Relaxed structures from a DFT study of these cases:
- tricarbonyl(trimethylenemethane)ruthenium adsorbed on a full inhibitor layer of CF3C2H4SH (bound by CF3C2H4SH → C3H4SF3* + ½ H2; 5.7 per nm²) on bare Ru(0001)
- the reaction Ru(tmm)(CO)3 → Ru(tmm)(CO)2* + CO* (Ru(tmm)(CO)3 = tricarbonyl(trimethylenemethane)ruthenium) at a full inhibitor layer of CF3C2H4SH (bound by CF3C2H4SH → C3H4SF3* + ½ H2; 5.7 per nm²) on bare Ru(0001)
- the reaction Ru(tmm)(CO)3 → C7H5O3Ru* + H* (by C-H scission; Ru(tmm)(CO)3 = tricarbonyl(trimethylenemethane)ruthenium) at a full inhibitor layer of CF3C2H4SH (bound by CF3C2H4SH → C3H4SF3* + ½ H2; 5.7 per nm²) on bare Ru(0001)
- the reaction [C3H4F3S]* + Ru(tmm)(CO)3 → [C3H4F3S]Ru(tmm)(CO)2* + CO (Ru(tmm)(CO)3 = tricarbonyl(trimethylenemethane)ruthenium) at a full inhibitor layer of CF3C2H4SH (bound by CF3C2H4SH → C3H4SF3* + ½ H2; 5.7 per nm²) on bare Ru(0001)
- tricarbonyl(trimethylenemethane)ruthenium adsorbed on a full inhibitor layer of CF3C2H4SH (bound by CF3C2H4SH → C3H4SF3* + ½ H2; 5.7 per nm²), less one molecule per cell, on bare Ru(0001)
- the reaction [C3H4F3S]* + Ru(tmm)(CO)3 → [C3H4F3S]Ru(tmm)(CO)2* + CO (Ru(tmm)(CO)3 = tricarbonyl(trimethylenemethane)ruthenium) at a full inhibitor layer of CF3C2H4SH (bound by CF3C2H4SH → C3H4SF3* + ½ H2; 5.7 per nm²), less one molecule per cell, on bare Ru(0001)
- the reaction Ru(tmm)(CO)3 → Ru(tmm)(CO)2* + CO* (Ru(tmm)(CO)3 = tricarbonyl(trimethylenemethane)ruthenium) at a full inhibitor layer of CF3C2H4SH (bound by CF3C2H4SH → C3H4SF3* + ½ H2; 5.7 per nm²), less one molecule per cell, on bare Ru(0001)
- the reaction Ru(tmm)(CO)3 → C7H5O3Ru* + H* (by C-H scission; Ru(tmm)(CO)3 = tricarbonyl(trimethylenemethane)ruthenium) at a full inhibitor layer of CF3C2H4SH (bound by CF3C2H4SH → C3H4SF3* + ½ H2; 5.7 per nm²), less one molecule per cell, on bare Ru(0001)

They can include metastable forms and reference structures, such as a clean host or a free molecule. Learned potentials proposed many of the starting structures, and made any amorphous part.

A slab (C31F24H38O3Ru101S8), relaxed in r2SCAN+rVV10 with the first 50 atoms held:
205
Lattice="13.485 0 0 -6.7425 11.6784 0 0 0 30" pbc="T T F"
Ru 0 1.557 6
Ru 2.697 1.557 6
Ru 5.394 1.557 6
Ru 8.091 1.557 6
Ru 10.788 1.557 6
Ru -1.349 3.893 6
Ru 1.348 3.893 6
Ru 4.045 3.893 6
Ru 6.742 3.893 6
Ru 9.439 3.893 6
Ru -2.697 6.229 6
Ru 0 6.229 6
Ru 2.697 6.229 6
Ru 5.394 6.229 6
Ru 8.091 6.229 6
Ru -4.046 8.564 6
Ru -1.349 8.564 6
Ru 1.348 8.564 6
Ru 4.045 8.564 6
Ru 6.742 8.564 6
Ru -5.394 10.9 6
Ru -2.697 10.9 6
Ru 0 10.9 6
Ru 2.697 10.9 6
Ru 5.394 10.9 6
Ru 1.348 0.779 8.126
Ru 4.045 0.779 8.126
Ru 6.742 0.779 8.126
Ru 9.439 0.779 8.126
Ru 12.136 0.779 8.126
Ru 0 3.114 8.126
Ru 2.697 3.114 8.126
Ru 5.394 3.114 8.126
Ru 8.091 3.114 8.126
Ru 10.788 3.114 8.126
Ru -1.349 5.45 8.126
Ru 1.348 5.45 8.126
Ru 4.045 5.45 8.126
Ru 6.742 5.45 8.126
Ru 9.439 5.45 8.126
Ru -2.697 7.786 8.126
Ru 0 7.786 8.126
Ru 2.697 7.786 8.126
Ru 5.394 7.786 8.126
Ru 8.091 7.786 8.126
Ru -4.046 10.121 8.126
Ru -1.349 10.121 8.126
Ru 1.348 10.121 8.126
Ru 4.045 10.121 8.126
Ru 6.742 10.121 8.126
Ru 2.707 1.549 10.229
Ru 8.096 1.527 10.247
Ru 0.003 1.56 10.237
Ru 5.406 1.556 10.232
Ru 1.343 3.896 10.236
Ru 4.058 3.884 10.233
Ru 6.756 3.891 10.249
Ru 9.44 3.907 10.241
Ru -0.002 6.224 10.239
Ru 2.68 6.214 10.23
Ru -4.055 8.549 10.234
Ru -1.347 8.571 10.229
Ru 4.048 8.56 10.242
Ru 6.745 8.554 10.227
Ru -5.394 10.903 10.22
Ru -2.683 10.9 10.245
Ru 0.01 10.886 10.237
Ru 5.393 10.919 10.215
Ru 10.794 1.555 10.26
Ru -1.345 3.904 10.27
Ru -2.711 6.226 10.267
Ru 5.41 6.235 10.26
Ru 8.116 6.227 10.265
Ru 1.34 8.575 10.257
Ru 2.676 10.892 10.284
Ru 6.723 10.133 12.246
Ru 1.355 0.768 12.296
Ru 4.011 0.77 12.291
Ru 6.732 0.779 12.297
Ru 12.125 0.769 12.317
Ru -0.004 3.087 12.317
Ru 2.713 3.099 12.279
Ru 5.407 3.071 12.313
Ru 8.089 3.056 12.293
Ru 10.807 3.101 12.303
Ru 1.358 5.401 12.323
Ru 4.073 5.434 12.29
Ru 2.721 7.747 12.273
Ru -2.686 7.808 12.279
Ru 5.381 7.792 12.312
Ru -4 10.11 12.289
Ru -1.357 10.072 12.309
Ru 4.052 10.09 12.294
Ru 9.501 0.8 12.359
Ru 6.691 5.421 12.386
Ru -1.35 5.46 12.42
Ru 0.003 7.727 12.376
Ru 8.092 7.853 12.428
Ru 9.463 5.414 12.537
Ru 1.368 10.109 12.604
C 8.145 6.336 13.765
S 2.675 0.069 14.089
S 9.329 3.639 14.097
S 1.47 3.826 14.053
S 5.295 4.679 14.101
S 6.673 8.812 14.067
S 2.881 9.154 14.065
S -0.09 11.106 14.121
S 11.052 0.395 14.342
C 0.332 7.233 14.278
C -1.441 5.224 14.506
Ru -1.679 7.154 14.551
O 8.016 6.387 14.971
O 1.217 7.03 15.045
H -3.994 8.672 15.131
H -2.545 9.821 15.15
O -1.42 4.299 15.246
C -2.959 8.851 15.38
H 8.253 0.587 15.483
H 3.322 1.847 15.542
C 7.193 0.368 15.64
H 6.622 1.294 15.556
H -0.705 1.429 15.638
H -5.418 9.914 15.622
H 4.382 0.439 15.726
C 3.342 0.766 15.675
H 7.901 4.583 15.694
C 7.07 9.494 15.74
C 11.702 1.359 15.799
H 11.292 2.362 15.788
H 7.876 2.803 15.777
C 8.508 3.686 15.771
C 1.929 4.231 15.814
H 1.915 5.316 15.836
C 5.2 5.446 15.78
H 4.235 5.952 15.785
H 6.006 6.178 15.798
H 2.951 3.877 15.914
C 3.242 9.442 15.854
H 4.331 9.474 15.87
H 6.371 10.325 15.855
H 2.878 10.452 16.034
H -0.432 9.056 16.123
H 9.694 6.452 16.203
C -2.322 8.032 16.344
H 0.025 3.425 16.382
C -2.761 6.687 16.424
C -0.912 8.13 16.402
H 4.708 3.551 16.745
H 10.381 4.241 16.699
H 3.097 7.454 16.727
H 7.58 7.603 16.651
H 1.493 0.623 16.793
C 0.987 3.624 16.84
H 1.62 8.376 16.833
C 2.528 0.284 16.857
C 5.323 4.437 16.907
C 2.702 8.458 16.872
C 6.978 8.482 16.866
H -4.219 10.875 16.894
C 9.453 3.738 16.955
H 6.345 4.095 17.036
H -0.36 7.442 17.026
H 5.95 8.159 17.022
H -0.873 11.003 17.003
H 5.015 11.239 17.005
C 0.161 11.346 16.95
C 11.356 0.573 17.056
H -2.203 6.018 17.066
H 0.807 10.486 17.111
H 10.277 0.479 17.179
H 1.375 2.69 17.228
H 9.709 2.742 17.293
F 8.299 5.632 17.847
F 0.955 5.816 17.829
F 6.323 1.688 18.022
C 7.106 0.594 18.123
C 0.695 4.504 18.05
C 3.094 0.723 18.187
F 8.385 1.041 18.182
F 3.459 2.029 18.178
C 8.888 4.452 18.165
C 4.886 5.044 18.217
F 3.589 5.434 18.157
C 7.475 9.039 18.178
F -4.658 9.153 18.181
F -0.277 1.354 18.316
C 3.059 8.882 18.279
C 11.876 1.122 18.365
F -0.61 4.439 18.386
F 6.986 10.276 18.419
F 4.199 0.011 18.495
F 5.597 6.146 18.521
F 4.393 8.963 18.469
F 2.561 10.107 18.573
F 11.297 2.28 18.723
F 7.942 3.73 18.796
F 1.395 4.14 19.13
F 9.851 4.718 19.054
F 2.228 0.56 19.185
F 5.003 4.188 19.231
F 2.572 8.028 19.179
F 7.147 8.266 19.21
F 6.842 0 19.284
F 11.657 0.251 19.357

A slab (C31F24H38O3Ru101S8), relaxed in r2SCAN+rVV10 with the first 50 atoms held:
205
Lattice="13.485 0 0 -6.7425 11.6784 0 0 0 30" pbc="T T F"
Ru 0 1.557 6
Ru 2.697 1.557 6
Ru 5.394 1.557 6
Ru 8.091 1.557 6
Ru 10.788 1.557 6
Ru -1.349 3.893 6
Ru 1.348 3.893 6
Ru 4.045 3.893 6
Ru 6.742 3.893 6
Ru 9.439 3.893 6
Ru -2.697 6.229 6
Ru 0 6.229 6
Ru 2.697 6.229 6
Ru 5.394 6.229 6
Ru 8.091 6.229 6
Ru -4.046 8.564 6
Ru -1.349 8.564 6
Ru 1.348 8.564 6
Ru 4.045 8.564 6
Ru 6.742 8.564 6
Ru -5.394 10.9 6
Ru -2.697 10.9 6
Ru 0 10.9 6
Ru 2.697 10.9 6
Ru 5.394 10.9 6
Ru 1.348 0.779 8.126
Ru 4.045 0.779 8.126
Ru 6.742 0.779 8.126
Ru 9.439 0.779 8.126
Ru 12.136 0.779 8.126
Ru 0 3.114 8.126
Ru 2.697 3.114 8.126
Ru 5.394 3.114 8.126
Ru 8.091 3.114 8.126
Ru 10.788 3.114 8.126
Ru -1.349 5.45 8.126
Ru 1.348 5.45 8.126
Ru 4.045 5.45 8.126
Ru 6.742 5.45 8.126
Ru 9.439 5.45 8.126
Ru -2.697 7.786 8.126
Ru 0 7.786 8.126
Ru 2.697 7.786 8.126
Ru 5.394 7.786 8.126
Ru 8.091 7.786 8.126
Ru -4.046 10.121 8.126
Ru -1.349 10.121 8.126
Ru 1.348 10.121 8.126
Ru 4.045 10.121 8.126
Ru 6.742 10.121 8.126
Ru 0.006 1.561 10.231
Ru 2.701 1.565 10.248
Ru 5.405 1.554 10.207
Ru 10.802 1.559 10.249
Ru 4.051 3.896 10.239
Ru 6.747 3.883 10.242
Ru 9.444 3.895 10.232
Ru -2.712 6.238 10.238
Ru 0.014 6.24 10.248
Ru 2.696 6.229 10.235
Ru 5.386 6.224 10.244
Ru 8.094 6.236 10.236
Ru -4.06 8.564 10.225
Ru 6.744 8.56 10.229
Ru -2.687 10.888 10.247
Ru 0.019 10.897 10.244
Ru 5.395 10.908 10.246
Ru 8.102 1.548 10.256
Ru -1.337 3.881 10.259
Ru 1.346 3.896 10.265
Ru -1.337 8.577 10.282
Ru 1.36 8.569 10.269
Ru 4.041 8.567 10.257
Ru -5.397 10.901 10.25
Ru 2.672 10.873 10.296
Ru 1.363 0.8 12.315
Ru 4.022 0.76 12.271
Ru 6.743 0.807 12.287
Ru 9.47 0.786 12.31
Ru 12.135 0.784 12.291
Ru 2.701 3.121 12.299
Ru 5.428 3.092 12.288
Ru 8.081 3.105 12.318
Ru 10.795 3.118 12.313
Ru 1.338 5.41 12.337
Ru 4.064 5.443 12.317
Ru 6.741 5.446 12.256
Ru -1.366 5.485 12.273
Ru 9.412 5.45 12.307
Ru 2.706 7.756 12.313
Ru 5.371 7.756 12.313
Ru -3.989 10.14 12.341
Ru -1.332 10.128 12.325
Ru 6.743 10.119 12.299
Ru 4.09 10.164 12.334
Ru 0.034 3.101 12.354
Ru -2.662 7.756 12.355
Ru -0.074 7.765 12.358
Ru 8.08 7.761 12.356
Ru 1.388 10.079 12.623
H -3.999 8.468 13.337
S 9.443 3.906 14.021
C -1.662 7.052 13.982
S 6.71 8.578 14.005
S 2.722 0.044 14.09
S 4.425 4.018 14.115
H -1.707 5.903 14.102
S 0.097 11.262 14.165
S 4.317 11.677 14.202
S 0.474 4.39 14.277
S 1.871 8.456 14.309
C -1.231 7.512 15.218
H 4.114 8.859 15.17
H 6.467 11.213 15.209
H 6.48 4.562 15.252
H 2.444 3.545 15.446
H -2.047 9.53 15.364
C 12.373 0.15 15.546
H 8.726 0.314 15.477
H 12.691 1.194 15.526
H 7.9 6.539 15.534
H 4.581 0.192 15.593
C 5.434 4.585 15.563
C 3.124 8.841 15.625
H -5.202 9.176 15.628
C 7.653 0.333 15.678
C 3.547 0.533 15.666
H 7.309 1.369 15.672
H 3.534 1.624 15.658
C 1.594 4.158 15.727
H 5.133 5.616 15.746
C 7.344 8.622 15.72
C 9.609 4.172 15.837
C -1.332 8.844 15.822
H 10.236 5.061 15.941
H 1.961 5.169 15.92
H -0.345 9.295 15.88
H 11.161 2.695 16.018
H 2.879 9.838 15.991
H 8.613 4.381 16.227
H -1.034 5.591 16.243
C -0.758 6.641 16.301
C 7.554 7.237 16.305
H 6.647 9.195 16.321
H 3.411 6.839 16.408
H 9.554 2.109 16.472
C 10.225 2.966 16.515
H 0.317 6.733 16.455
H 5.558 2.69 16.611
H 1.732 0.114 16.746
C 5.141 3.689 16.75
F -3.647 7.532 16.703
C 3.001 7.801 16.726
H -0.228 3.706 16.826
H 6.646 6.852 16.765
H 4.727 10.369 16.835
C 0.849 3.577 16.921
H 4.068 3.59 16.892
H -3.764 10.559 16.946
C 5.045 11.405 16.877
C -3.938 11.633 16.853
H 1.039 2.512 16.998
H 1.955 7.636 16.985
H 1.005 10.313 17.025
H -0.546 11.144 17.032
C 0.532 11.294 16.96
H 10.909 0.319 17.119
C 8.608 7.304 17.361
Ru -1.711 7.913 17.773
F 5.045 8.253 17.845
C 10.537 3.252 17.963
C 5.687 4.236 18.038
F 7.035 4.31 18.009
C 3.692 8.19 18.008
F -0.095 0.986 18.114
F 3.029 1.935 18.119
F -2.05 4.265 18.052
F 8.789 6.199 18.066
F 6.911 10.523 18.057
C 5.967 11.497 18.069
C 7.679 0.361 18.204
C 3.214 0.6 18.151
F 7.224 1.63 18.201
C 1.229 4.201 18.247
F 8.451 8.316 18.212
F 9.023 0.438 18.333
F 5.247 5.495 18.267
F 4.53 0.414 18.409
F 2.556 4.436 18.358
F 0.642 5.408 18.429
F 3.314 9.411 18.436
C -0.108 8.278 18.546
F 11.087 2.203 18.586
F 9.461 3.617 18.667
F 3.455 7.325 18.992
C -2.466 9.218 19.034
F 5.344 3.496 19.093
O 0.858 8.491 19.125
F 2.517 0.136 19.187
C -1.99 6.645 19.233
F 5.301 11.373 19.217
F 0.861 3.433 19.277
F 0.466 11.444 19.306
O -2.707 9.779 19.996
O -2.091 6.014 20.174

A slab (C31F24H38O3Ru101S8), relaxed in r2SCAN+rVV10 with the first 50 atoms held:
205
Lattice="13.485 0 0 -6.7425 11.6784 0 0 0 30" pbc="T T F"
Ru 0 1.557 6
Ru 2.697 1.557 6
Ru 5.394 1.557 6
Ru 8.091 1.557 6
Ru 10.788 1.557 6
Ru -1.349 3.893 6
Ru 1.348 3.893 6
Ru 4.045 3.893 6
Ru 6.742 3.893 6
Ru 9.439 3.893 6
Ru -2.697 6.229 6
Ru 0 6.229 6
Ru 2.697 6.229 6
Ru 5.394 6.229 6
Ru 8.091 6.229 6
Ru -4.046 8.564 6
Ru -1.349 8.564 6
Ru 1.348 8.564 6
Ru 4.045 8.564 6
Ru 6.742 8.564 6
Ru -5.394 10.9 6
Ru -2.697 10.9 6
Ru 0 10.9 6
Ru 2.697 10.9 6
Ru 5.394 10.9 6
Ru 1.348 0.779 8.126
Ru 4.045 0.779 8.126
Ru 6.742 0.779 8.126
Ru 9.439 0.779 8.126
Ru 12.136 0.779 8.126
Ru 0 3.114 8.126
Ru 2.697 3.114 8.126
Ru 5.394 3.114 8.126
Ru 8.091 3.114 8.126
Ru 10.788 3.114 8.126
Ru -1.349 5.45 8.126
Ru 1.348 5.45 8.126
Ru 4.045 5.45 8.126
Ru 6.742 5.45 8.126
Ru 9.439 5.45 8.126
Ru -2.697 7.786 8.126
Ru 0 7.786 8.126
Ru 2.697 7.786 8.126
Ru 5.394 7.786 8.126
Ru 8.091 7.786 8.126
Ru -4.046 10.121 8.126
Ru -1.349 10.121 8.126
Ru 1.348 10.121 8.126
Ru 4.045 10.121 8.126
Ru 6.742 10.121 8.126
Ru 0.019 1.57 10.244
Ru 2.708 1.552 10.237
Ru 5.398 1.554 10.215
Ru 10.803 1.554 10.234
Ru 1.347 3.9 10.236
Ru 4.044 3.879 10.246
Ru 6.746 3.89 10.248
Ru 9.444 3.899 10.23
Ru 0.008 6.243 10.244
Ru 2.697 6.225 10.242
Ru 5.4 6.233 10.248
Ru 8.099 6.232 10.241
Ru -4.053 8.559 10.232
Ru 6.743 8.564 10.23
Ru -5.399 10.9 10.248
Ru 0.019 10.892 10.24
Ru 5.399 10.912 10.237
Ru 8.1 1.55 10.255
Ru -1.34 3.886 10.259
Ru -2.717 6.239 10.252
Ru -1.342 8.57 10.287
Ru 1.362 8.572 10.261
Ru 4.049 8.563 10.255
Ru -2.687 10.894 10.253
Ru 2.667 10.873 10.281
Ru 1.373 0.776 12.315
Ru 4.022 0.776 12.283
Ru 6.746 0.785 12.281
Ru 9.46 0.775 12.306
Ru 12.156 0.785 12.296
Ru -0.017 3.1 12.323
Ru 2.687 3.115 12.304
Ru 5.413 3.082 12.308
Ru 8.082 3.093 12.311
Ru 10.791 3.115 12.295
Ru 1.358 5.433 12.301
Ru 6.7 5.415 12.295
Ru -1.348 5.473 12.289
Ru 4.06 5.47 12.307
Ru 2.702 7.77 12.308
Ru 5.386 7.78 12.315
Ru 8.076 7.786 12.337
Ru -3.975 10.121 12.309
Ru -1.351 10.118 12.322
Ru 6.75 10.118 12.303
Ru 4.078 10.16 12.312
Ru 9.417 5.418 12.355
Ru -2.656 7.77 12.393
Ru -0.063 7.753 12.358
Ru 1.376 10.07 12.624
H 9.391 7.02 13.358
C -1.531 7.05 13.964
S 2.74 0.025 14.118
S 10.972 0.039 14.097
S 9.541 3.86 14.071
S 1.459 3.958 14.076
S 5.417 4.572 14.079
H -1.497 5.875 14.088
S 6.843 8.675 14.08
S 0.092 11.259 14.172
S 1.897 8.453 14.329
H 4.162 8.995 14.981
C -1.147 7.501 15.223
H -4.636 9.127 15.269
H 8.733 0.443 15.384
H 4.691 0.515 15.454
H -2.063 4.089 15.498
C 3.225 8.912 15.527
H -2.114 9.446 15.456
C 7.673 0.38 15.635
H 0.156 0.727 15.621
C 3.626 0.696 15.614
H 3.441 1.772 15.585
H 3.141 4.578 15.633
H 7.288 4.62 15.562
H 1.791 5.721 15.64
C 7.846 8.867 15.612
H 7.265 1.392 15.657
C 10.354 4.165 15.705
C 2.055 4.668 15.681
C 6.217 4.757 15.724
H 8.138 6.742 15.774
H -0.377 9.348 15.849
H 5.386 10.483 15.773
C 4.949 11.48 15.782
C -1.323 8.812 15.865
H 2.944 9.889 15.913
H 10.119 5.192 15.983
H 6.02 5.795 15.982
H 12.367 1.853 16.074
C 12.721 0.828 16.205
H -0.716 5.591 16.202
H 7.426 9.69 16.187
C -0.56 6.665 16.273
H 3.834 6.994 16.337
H 0.502 6.89 16.368
C 7.823 7.579 16.4
H 10.225 2.161 16.528
H 4.108 11.481 16.476
H 6.023 2.805 16.662
C 3.318 7.903 16.657
C 9.91 3.178 16.765
H 4.587 3.81 16.795
C 5.674 3.829 16.791
H 0.358 3.94 16.804
H 6.832 7.378 16.794
H 2.004 0.044 16.873
C 3.092 0.032 16.867
H 1.765 2.899 16.865
H 8.827 3.172 16.878
C 1.446 3.938 16.856
H 1.138 10.323 16.909
H -3.337 10.666 16.92
C 0.657 11.302 16.919
H 2.332 7.609 17.015
F -3.447 7.298 17.085
H -0.41 11.145 17.067
C 8.75 7.652 17.568
F 5.378 8.639 17.573
C 13.016 0.621 17.675
Ru -1.437 7.866 17.857
C 4.057 8.455 17.852
F 6.769 11.06 17.913
C 7.916 0.338 18.138
F 9.263 0.412 18.129
F 0.444 1.491 18.14
F 3.376 2.027 18.126
F -1.63 3.563 18.058
C 10.494 3.563 18.101
F -4.617 8.876 18.087
C 3.535 0.688 18.151
F 7.461 1.607 18.213
C 6.102 4.302 18.161
C 1.819 4.536 18.192
F 3.599 9.661 18.232
F 7.45 4.311 18.285
F 3.152 4.685 18.334
F 1.299 5.778 18.348
F 4.848 0.479 18.401
F 11.921 0.749 18.434
F 10.127 4.818 18.436
F 5.701 5.574 18.388
C 0.202 8.353 18.468
F 8.489 6.819 18.554
F 3.989 7.641 18.906
O 1.202 8.624 18.957
F 10.124 2.768 19.098
F 5.616 3.543 19.142
C -2.152 9.158 19.143
F 2.846 0.228 19.197
F 1.379 3.803 19.215
C -1.387 6.511 19.262
F 0.811 11.402 19.27
O -1.226 5.766 20.105
O -2.392 9.795 20.057

A slab (C24F24H32Ru100S8), relaxed in r2SCAN+rVV10 with the first 50 atoms held:
188
Lattice="13.485 0 0 -6.7425 11.6784 0 0 0 27.5" pbc="T T F"
Ru 0 1.557 6
Ru 2.697 1.557 6
Ru 5.394 1.557 6
Ru 8.091 1.557 6
Ru 10.788 1.557 6
Ru -1.349 3.893 6
Ru 1.348 3.893 6
Ru 4.045 3.893 6
Ru 6.742 3.893 6
Ru 9.439 3.893 6
Ru -2.697 6.229 6
Ru 0 6.229 6
Ru 2.697 6.229 6
Ru 5.394 6.229 6
Ru 8.091 6.229 6
Ru -4.046 8.564 6
Ru -1.349 8.564 6
Ru 1.348 8.564 6
Ru 4.045 8.564 6
Ru 6.742 8.564 6
Ru -5.394 10.9 6
Ru -2.697 10.9 6
Ru 0 10.9 6
Ru 2.697 10.9 6
Ru 5.394 10.9 6
Ru 1.348 0.779 8.126
Ru 4.045 0.779 8.126
Ru 6.742 0.779 8.126
Ru 9.439 0.779 8.126
Ru 12.136 0.779 8.126
Ru 0 3.114 8.126
Ru 2.697 3.114 8.126
Ru 5.394 3.114 8.126
Ru 8.091 3.114 8.126
Ru 10.788 3.114 8.126
Ru -1.349 5.45 8.126
Ru 1.348 5.45 8.126
Ru 4.045 5.45 8.126
Ru 6.742 5.45 8.126
Ru 9.439 5.45 8.126
Ru -2.697 7.786 8.126
Ru 0 7.786 8.126
Ru 2.697 7.786 8.126
Ru 5.394 7.786 8.126
Ru 8.091 7.786 8.126
Ru -4.046 10.121 8.126
Ru -1.349 10.121 8.126
Ru 1.348 10.121 8.126
Ru 4.045 10.121 8.126
Ru 6.742 10.121 8.126
Ru 0.006 1.565 10.242
Ru 2.701 1.555 10.25
Ru 5.398 1.555 10.226
Ru 10.798 1.556 10.24
Ru 1.34 3.897 10.235
Ru 9.441 3.9 10.238
Ru -2.7 6.233 10.249
Ru -0.002 6.237 10.248
Ru 2.697 6.227 10.228
Ru 8.101 6.23 10.236
Ru -4.037 8.558 10.25
Ru 1.36 8.575 10.236
Ru 4.052 8.561 10.248
Ru 6.751 8.563 10.244
Ru 0.016 10.899 10.236
Ru 5.401 10.91 10.242
Ru 8.096 1.556 10.261
Ru -1.35 3.89 10.251
Ru 4.038 3.883 10.251
Ru 6.751 3.888 10.256
Ru 5.401 6.235 10.252
Ru -1.335 8.571 10.279
Ru -5.402 10.894 10.252
Ru -2.688 10.9 10.258
Ru 2.665 10.875 10.279
Ru 1.36 0.773 12.32
Ru 4.012 0.784 12.294
Ru 6.731 0.784 12.292
Ru 9.451 0.772 12.315
Ru 12.145 0.781 12.309
Ru -0.032 3.111 12.33
Ru 2.691 3.116 12.32
Ru 5.41 3.091 12.322
Ru 8.089 3.1 12.33
Ru 10.794 3.129 12.311
Ru 1.343 5.439 12.285
Ru 6.711 5.431 12.295
Ru -1.354 5.49 12.279
Ru 4.06 5.474 12.313
Ru 9.449 5.477 12.337
Ru -0.051 7.748 12.32
Ru -2.689 7.762 12.301
Ru 2.708 7.764 12.292
Ru 5.385 7.79 12.322
Ru 8.112 7.772 12.325
Ru -3.99 10.111 12.323
Ru -1.367 10.082 12.323
Ru 4.065 10.149 12.313
Ru 6.751 10.097 12.323
Ru 1.348 10.086 12.587
S 1.339 3.942 14.042
S 10.9 0.006 14.076
S 2.715 0.072 14.115
S 9.534 3.952 14.061
S 5.399 4.65 14.065
S 6.905 8.622 14.11
S -0.041 11.164 14.135
S 1.652 8.377 14.198
H 3.777 8.893 15.156
H -4.665 9.26 15.353
H 8.479 0.398 15.455
H 0.892 5.792 15.494
C 7.406 0.321 15.639
H 4.516 0.761 15.553
H 6.987 1.329 15.614
H 3.143 1.887 15.598
C 1.441 4.861 15.641
C 2.777 8.877 15.588
H -0.093 0.746 15.708
C 3.432 0.835 15.655
H -2.226 4.344 15.652
H 7.081 4.842 15.731
H 2.504 5.087 15.734
C 7.813 9.003 15.683
C 10.173 4.362 15.754
C 6 4.982 15.768
H 5.161 10.449 15.846
C 4.723 11.447 15.814
H 5.782 6.037 15.937
H 2.487 9.891 15.857
H 9.862 5.386 15.963
H 12.07 1.829 16.134
H 7.337 9.88 16.118
H 8.154 6.928 16.157
C 12.457 0.817 16.272
H 3.834 11.456 16.444
H 3.083 6.956 16.531
H 9.941 2.36 16.561
H 5.644 3.051 16.694
H -0.158 3.884 16.708
C 7.81 7.84 16.65
C 9.665 3.389 16.799
C 0.915 4.049 16.8
H 4.259 4.145 16.761
C 5.348 4.096 16.811
C 2.681 7.94 16.775
H 1.82 0.085 16.881
C 2.907 0.136 16.893
H 1.402 3.078 16.858
H 8.579 3.427 16.885
C 0.324 11.281 16.929
H 0.743 10.275 16.962
H -3.463 10.79 16.957
H 6.817 7.662 17.062
H 1.651 7.808 17.111
H -0.753 11.192 17.065
F -3.453 8.069 17.43
F 4.792 8.576 17.635
C 12.733 0.617 17.746
C 8.732 8.094 17.819
C 3.473 8.46 17.948
F 8.962 0.473 18.033
F 6.483 11.058 17.988
C 7.617 0.36 18.112
C 1.149 4.753 18.115
C 3.29 0.827 18.18
F 0.156 1.491 18.211
F 7.139 1.624 18.167
F 2.948 2.136 18.175
F -1.902 3.553 18.172
C 10.234 3.719 18.16
C 5.743 4.538 18.201
F 0.493 5.936 18.162
F 2.465 5.033 18.29
F 3.064 9.69 18.319
F 4.624 0.792 18.389
F 7.086 4.522 18.363
F 5.345 5.808 18.436
F -4.962 9.301 18.38
F 11.626 0.748 18.487
F 10.005 4.998 18.496
F 8.578 7.181 18.78
F 3.379 7.671 19.015
F 9.73 2.948 19.124
F 5.213 3.764 19.147
F 2.703 0.262 19.235
F 0.755 4.033 19.163
F 0.586 11.444 19.27
